Q: What does rev-vdW-DF2 give for MoCl₅ adsorbed on Mo(321) already carrying 5.4 Al adatoms per square nanometre (1.11 nm² of surface per periodic cell) (remark: it may split as it lands)?
A: The net Bader charge of the adsorbate is -2.33 e, the ΔΦ (after minus before adsorption) is 0.85 eV and the highest harmonic vibrational frequency of the adsorbate is 311 1/cm.

Task: estimate the r²SCAN result for La diffusion by exchange with a vacancy in hexagonal NbSi₂ (P6₂22, hexagonal) (on the Si sublattice, in a pair with one Si vacancy) (remark: not checked against measurements).
Answer: impurity–vacancy binding energy (positive if attractive) 2.77 eV

Task: estimate the G0W0@ωB97X-D3(BJ)//ωB97X-D3(BJ) result for gaseous ZrCl4(SMe2) (name: tetrachloro(dimethyl sulfide)zirconium) (remark: not checked against measurements).
Answer: negative of the energy of occupied level 13 relative to vacuum, counted from the highest, degenerate levels grouped 20.7 eV, negative of the energy of occupied level 14 relative to vacuum, counted from the highest, degenerate levels grouped 23.8 eV, negative of the energy of occupied level 15 relative to vacuum, counted from the highest, degenerate levels grouped 24.1 eV, negative of the energy of occupied level 16 relative to vacuum, counted from the highest, degenerate levels grouped 24.5 eV, negative of the energy of occupied level 17 relative to vacuum, counted from the highest, degenerate levels grouped 26.2 eV and negative of the energy of occupied level 18 relative to vacuum, counted from the highest, degenerate levels grouped 38.5 eV

Q: What does r²SCAN give for indium at the coincidence-lattice interface of ruthenium (0001) with the titanium-terminated (111) face of TiN (solute coverage 1 atom per 1.01 nm², 16:13 coincidence cell, 13.9° rotation, TiN strained 0.3% and 0.3%) (remark: not checked against measurements; an idealized interface, with no sites tried inside the TiN; the conductor would break within itself first)?
A: The surface segregation energy E_seg^surf relative to substitution in bulk Ru, solute on the TiN fracture surface (negative if bound) is -1.62 eV.

Task: estimate the GGA-PBEsol result for the band of the Hf-N stretch of NH2 bonded to Hf (mixed with the antisymmetric Al-N stretch of NH bonded to three Al; one mode per cell) at the reacting site before the step N-H* + N-Hf(NH2)3* → (N)2Hf(NH2)2* + NH3 (earlier: HfCl4 binds at N-H and loses Cl as HCl, then NH3 replaces the grafted group's Cl with NH2, releasing HCl (three times)) on AlN(101̄0) passivated with one NH₂ group on every outermost Al and one H atom on every outermost N (cell covering 0.9 square nanometres) (remark: another conformer than in r2SCAN+rVV10).
Answer: average length of the stretching bonds 2.063 Å

Task: estimate the LAK on r2SCAN geometries result for an O atom (bonded to 2 In and 1 Zn; 3.76 Å from the defect) at interstitial H (charge +1; as a hydroxyl; nearest metals Zn at 2.5 Å, Zn at 2.5 Å, Zn at 2.5 Å, Zn at 2.6 Å and Zn at 2.8 Å) in amorphous In-Ga-Zn oxide (In:Ga:Zn = 5:1:6) (remark: such values missed their lab check; a learned potential made the glass; includes a lasting rearrangement of the glass).
Answer: C_Q (e²qQ/h) of ¹⁷O 4.10 MHz

Q: What does one-shot HSE06 on r2SCAN+rVV10 orbitals and geometries give for a free-standing (001) film of 6 cation layers cut from monoclinic (P21/c) Hf0.5Zr0.5O2 (Hf and Zr in alternate planes, 2×1 cell, bare, doped with 2 Sc for Hf and 1 O vacancy per 53 Å² cell, dopants in the second cation layer at the face with the lower vacuum level before doping) (remark: the same calculation in r2SCAN+rVV10 missed its lab check)?
A: The segregation energy from the film center, negative if favorable is -0.197 eV per Sc.

Task: estimate the HSE06 result for the Cl-B pair (Cl_C–B_Si) in 4H-CSi (P6₃mc, hexagonal) (most favourable atomic arrangement for each defect charge) (remark: not checked against measurements).
Answer: transition level ε(1+/0) measured from the VBM 2.52 eV, dε(+1/0)/dP, referenced to the VBM 6 meV/GPa and pressure coefficient of EC − ε(+1/0) -3 meV/GPa

Task: estimate the r2SCAN+rVV10 result for the band of the antisymmetric deformation of CH3 bonded to Si (6 modes per cell) at the reacting site after the step O-H* + SiMe3(NMe2) → O-SiMe3* + HNMe2 on α-quartz SiO2(10-10) with 7.6 vicinal silanols per nm² (1.3 nm² cell) (remark: not checked against measurements; the product may have lower forms).
Answer: out-of-plane IR intensity per cell 9.3 km/mol

Q: What does PBE0-D3(BJ)//ωB97X-D3(BJ) give for the gas-phase ion-pair formation e⁻ + ScPhCl2 → ScCl2⁺ + Ph⁻ + e⁻ (remark: not checked against measurements)?
A: The 0 K thermochemical limit for the reaction is 9.55 eV.

Q: What does LAK ΔSCF on r2SCAN geometries give for the O atom (of those within 4 Å) whose 1s level changes most at an O vacancy holding one H (charge -1; with two electrons trapped on metals) in non-crystalline In–Ga–Zn oxide with [In]:[Ga]:[Zn] = 2:1:1 (remark: not checked against measurements; a learned potential made the glass; most sites may ionize in a larger cell; some sites aren't minima in HSE06; some sites include a lasting rearrangement of the glass; most sites are probably less stable than at charge +1)?
A: The 1σ width of the O 1s core-level shift (CLS) distribution for 34 sites is 0.45 eV.

Q: What does r2SCAN+rVV10 give for a near-interface V_S–N defect in an a-HfO₂/ML WS₂ stack (z = 1.5 Å into the WS₂ monolayer, with z = 0 at interface 1) (remark: one site in one model; not checked against measurements)?
A: The energy of the passivation reaction with N₂ molecules as the atom reservoir, Fermi level at the mid-gap of monolayer WS₂, exothermic < 0 is -1.89 eV and the passivation reaction energy (negative if exothermic) from NH3, releasing 3/2 H2 (Fermi level at mid-gap of monolayer WS2) is -0.89 eV.

Task: estimate the r2SCAN-D4//ωB97X-D3(BJ) result for the gas-phase dissociative ionization e⁻ + TeH(NEt2) → TeH⁺ + NEt2 + 2 e⁻ (remark: not checked against measurements).
Answer: 0 K thermochemical limit for the reaction 10.46 eV

Task: estimate the LAK on r2SCAN geometries result for an O atom (bonded to 2 In and 1 Zn; 2.95 Å from the defect) at an O vacancy holding one H (charge +1; as H on metal; the missing O was bonded to 3 In; nearest metals In at 2.0 Å, In at 2.5 Å, In at 3.2 Å, In at 3.3 Å and Ga at 3.5 Å) in non-crystalline In–Ga–Zn oxide with [In]:[Ga]:[Zn] = 3:2:1 (remark: such values missed their lab check; a learned potential made the glass).
Answer: C_Q (e²qQ/h) of ¹⁷O 3.93 MHz

Task: estimate the ωB97M-V/SMD//B3LYP-D4 with 12 explicit outer waters result for the formation of [Ag(CH₂N₅)₂]⁻ from [Ag(CH₂N₅)(H₂O)] and CH₂N₅⁻ in aqueous solution with release of H₂O (ligand, in any protonation state: 5-aminotetrazolate) (remark: this method missed its lab check; the method's mean absolute error on like measurements is 2.5 log units).
Answer: base-10 logarithm of the binding constant K at 25 °C 5.1 and standard Gibbs energy of reaction (ΔrG°) at 25 °C -29.0 kJ mol⁻¹

Task: estimate the r²SCAN result for an In atom (bonded to 6 O; 3.91 Å from the defect) at an O vacancy with one H 3.4 Å away (charge -1; as H on metal; the missing O was bonded to 3 In and 1 Zn; the metals nearest to the vacant site are In at 1.7 Å, In at 2.0 Å, In at 2.4 Å, In at 2.5 Å and Zn at 3.7 Å) in amorphous In-Zn oxide (In:Zn = 5:1) (remark: such values missed their lab check, which had only other elements; a learned potential made the glass; the structure isn't a minimum in HSE06; it may ionize in a larger cell; metals trap two of the electrons, and in HSE06 such forms are almost never as stable as charge +1).
Answer: indium-115 quadrupolar coupling C_Q 332 MHz and quadrupole asymmetry parameter η 0.73

Q: What does r2SCAN+rVV10//rev-vdW-DF2 give for Si₂Cl₆* scission to SiCl₂SiCl₃* + Cl* over Ni-terminated δ-phase Ni₂Si (100) (lattice axes b < a < c) carrying 3.8 preadsorbed CO per nm² (1.05 nm² of surface per periodic cell) (remark: the same calculation in rev-vdW-DF2 missed its lab check on clean surfaces' barriers; the layer rearranges into a higher form than its reference, and a lower one may exist; DFT didn't follow the whole path)?
A: The activation barrier relative to the adsorbed reactant is 0.46 eV.

Task: estimate the harmonic transition-state theory on rev-vdW-DF2 result for Si(CH₃)₃(OC(CH₃)(CHC(CH₃)(O)))* → acac* + Si(CH₃)₃* on Co(0001) (acac: acetylacetonate) (remark: this method missed its lab check on barriers).
Answer: decadic logarithm of the forward rate coefficient in s⁻¹ at 200 °C 0.6, decadic logarithm of the forward rate coefficient in s⁻¹ at 300 °C 2.6, decadic logarithm of the forward rate coefficient in s⁻¹ at 400 °C 4.0, 300 °C reverse rate constant per site at unit coverages, log10(k/s⁻¹) 2.4 and log10 of the reactive sticking coefficient at 300 °C -1.3

Task: estimate the r²SCAN result for the 15 O atoms (those within 4 Å of the defect) at an O vacancy holding one H (charge -1; as H on metal; the missing O was bonded to 1 In, 1 Ga and 2 Zn; nearest metals Zn at 1.9 Å, Zn at 2.0 Å, Ga at 2.2 Å, In at 2.2 Å and Ga at 3.4 Å) in non-crystalline In–Ga–Zn oxide with [In]:[Ga]:[Zn] = 1:4:1 (remark: not checked against measurements; a learned potential made the glass; metals trap two of the electrons, and in HSE06 such forms are almost never as stable as charge +1; includes a lasting rearrangement of the glass; without the cell's charged background, about 0.2 eV higher per unit of positive charge).
Answer: mean initial-state chemical shift in O 1s binding energy with respect to the same sites in the defect-free host 0.04 eV

Task: estimate the rev-vdW-DF2 with spin-orbit coupling result for PtSSe (S/Pt/Se, bottom to top) atop monolayer PtS₂, AbC AcB stacking (stacking listed bottom to top, anions in uppercase, layers strained to a common in-plane lattice constant) (remark: not checked against measurements).
Answer: VB maximum position w.r.t. the vacuum above the slab (at 0.25 of the Γ→K segment) -5.136 eV, layer-projected weight of the valence band maximum (VBM) on layer 1 from the bottom 45 %, layer-projected weight of the valence band maximum (VBM) on layer 2 from the bottom 55 %, CB edge position (0.77 of the way from the zone centre to K) vs. top vacuum level -4.386 eV, layer 1 character of the conduction-band minimum (bottom layer = 1) 12 % and layer 2 character of the conduction-band minimum (bottom layer = 1) 88 %

Task: estimate the r²SCAN result for Ta segregated at the Σ5 (310)[001] symmetric tilt grain boundary in bcc W (W-site substitution at the site of greatest compression, GB area per solute 0.79 nm²) (remark: this method missed its lab check).
Answer: segregation energy relative to a substitutional site in bulk W (negative = favorable segregation) 0.09 eV

Task: estimate the HSE06 on r2SCAN geometries result for a Zn atom (with a share of the trapped electrons; neighbours O at 1.94 and 2.05 Å; H at 1.69 Å; nearest metal Ga at 2.46 Å; 1.45 Å from the defect) at an O vacancy with one H 2.2 Å away (charge -1; as H on metal; the missing O was bonded to 1 In, 1 Ga and 2 Zn; the metals nearest to the vacant site are Zn at 1.4 Å, Ga at 1.5 Å, Zn at 2.0 Å, In at 2.4 Å and Zn at 3.4 Å) in non-crystalline In–Ga–Zn oxide with [In]:[Ga]:[Zn] = 4:2:3 (remark: such values missed their lab check; a learned potential made the glass; it may ionize in a larger cell; metals trap two of the electrons, and in HSE06 such forms are almost never as stable as charge +1).
Answer: QCC C_Q for Zn-67 12.1 MHz and quadrupole asymmetry parameter η 0.56

Task: estimate the r2SCAN-D4/SMD//B3LYP-D4 result for oxidation of the Si-H bond of Si(SiH₃)F₂-H by H₂O₂ in HF-containing aqueous solution, Si(SiH₃)F₂-H modelling Si (+3 explicit H2O, [preassociated etchant] = 1 M, stepwise oxidation) (remark: this method missed its lab check; in ωB97M-V/SMD it lies below a neighboring minimum, so is no barrier from that side).
Answer: Gibbs free energy of the first transition state (Si-O bond formation and H transfer) relative to the separated reactants at 25 °C 23.1 kJ mol⁻¹

Task: estimate the HSE06 result for the Ga-B pair (Ga_Si–B_Si) in diamond cubic Si (Fd3̄m, cubic) (N↑ − N↓ equivalent to 0 μB at q = 0 and 1 μB at q = -1) (remark: the spin is unsure; from an extrapolated curve; such barriers missed their lab check, and real ones can be far lower).
Answer: classical barrier to hole trapping by the defect in charge state -1, from configuration-coordinate curves 0.00 eV

Q: What does rev-vdW-DF2 give for CN overlayer on Ir(100) (1.19 nm² of surface per periodic cell)?
A: The ΔEf per adsorbate at θ = 0.8 nm⁻² (ref. CH₄(g), NH₃(g), H₂(g)) is 1.57 eV, the ΔEf per adsorbate at θ = 3.4 nm⁻² (ref. CH₄(g), NH₃(g), H₂(g)) is 1.60 eV, the ΔEf per adsorbate at θ = 5.0 nm⁻² (ref. CH₄(g), NH₃(g), H₂(g)) is 1.74 eV, the ΔEf per adsorbate at θ = 6.7 nm⁻² (ref. CH₄(g), NH₃(g), H₂(g)) is 1.91 eV, the ΔEf per adsorbate at θ = 7.6 nm⁻² (ref. CH₄(g), NH₃(g), H₂(g)) is 2.08 eV and the ΔEf per adsorbate at θ = 8.4 nm⁻² (ref. CH₄(g), NH₃(g), H₂(g)) is 2.22 eV.

Task: estimate the r²SCAN result for an O atom (bonded to 4 Zn; 2.58 Å from the defect) at interstitial H (charge -1; as H on metal; nearest metals Zn at 1.6 Å, Zn at 1.7 Å, Zn at 2.4 Å, Zn at 2.4 Å and Zn at 3.0 Å) in amorphous Ga-Zn-O with Ga:Zn = 1:5 (remark: such values missed their lab check; a learned potential made the glass; usually not the lowest form at this charge).
Answer: C_Q (e²qQ/h) of ¹⁷O 2.74 MHz and quadrupole asymmetry parameter η 0.72

Task: estimate the r2SCAN with HSE06 band edges result for Ir on Ga's site in GaAl3P4 (P-43m) (an ordered alloy) (remark: such peaks were too low in GaN).
Answer: luminescence band maximum for radiative capture of an electron by the defect with charge +1 1.08 eV

Task: estimate the PBEsol ΔSCF on r2SCAN+rVV10 geometries result for a surface Hf atom (bonded to 4 O and 2 F, and to Cl of the adsorbate; 1.0 Å below the adsorbate-free surface's top heavy atom) beside intact adsorbed TiCl4 on fluorinated monoclinic HfO2(001), with 7.6 bridging F per nm² (coverage 0.95 per nm²) (remark: its lab check passed, but had no case like this; one of several forms of this termination; the surface is metastable, as it has a lower form; less sure for a transition metal in a compound).
Answer: hafnium 4f7/2 core-electron binding energy shift (ΔCEBE) from the same level in the substrate 0.06 eV

Q: What does r²SCAN give for a Ga vacancy near the interface of Al2O3 on GaN(0001) (0.8 Å into the GaN from interface 1, the Ga face, (0001), of GaN against Al2O3) (remark: one site in one model; a metastable level in HSE06; the defect moves or rebonds away from this site; includes a wider rearrangement of the stack; a broken-symmetry spin state; the same calculation in HSE06 missed its lab check)?
A: The thermodynamic charge transition level ε(+1/0) referenced to the GaN valence band maximum is 1.06 eV.

Task: estimate the HSE06 result for substitutional Pt on the La site (Pt_La) in rhombohedral AlLaO₃ (R3̄c, rhombohedral) (each chemical potential set to the energy per atom of the pure element) (remark: a hybrid suits this metal reservoir poorly; not checked against measurements).
Answer: formation energy (EF = Eg/2) 10.61 eV, equilibrium charge state for a mid-gap Fermi level -1 e, formation energy (charge +3, Fermi level at VBM) 7.77 eV, formation energy (charge +1, Fermi level at VBM) 9.43 eV, formation energy (charge 0, Fermi level at VBM) 10.85 eV and formation energy (charge -1, Fermi level at VBM) 13.35 eV

Q: What does r²SCAN give for the vacancy-O pair (v_Si–Oᵢ) in cubic OsSi (Pm3̄m, cubic)?
A: The ΔV_rel, 216-site supercell is 3.6 Å3, the distance from the point-defect atom to the closest silicon atom is 1.67 Å, the separation between the O defect and the vacancy center is 1.62 Å and the Bader charge of the O defect atom is -1.41 e.

Q: What does LAK ΔSCF on r2SCAN geometries give for a Ti atom (bonded to 1 O at 1.92 Å and 4 N at 1.99 to 2.33 Å; 2.3 Å from the defect's centre; 0.3 Å outside the electrode's outer plane) at an N vacancy (in the electrode's outer plane) in a stack of amorphous SiO2 between TiN(001) electrodes with 1.7 more O per nm² (remark: atoms' shifts narrowly missed their lab check; one small model of the interface)?
A: The Ti 2p3/2 CEBE (zero at EF, scale calibrated to one measured line) is 455.64 eV and the ΔEB(Ti 2p) relative to the electrode-interior average without the defect is 0.67 eV.